HSE06 gives Mn₂S₄Ti [C2/m, No. 12] (remark: doubtful: it includes the strain energy of another functional's geometry) a formation energy from the elements of -0.92 eV atom⁻¹.